Calculated properties

Task: estimate the MACE-MPA-0 (machine-learned potential) result for Ta3Nb3C4N2 [Pm] (remark: doubtful: the cell and its end members may not have kept one structure).
Answer: TaNbN2–TaNbC2 mixing energy (Pm endmembers as reference) -11.29 meV per atom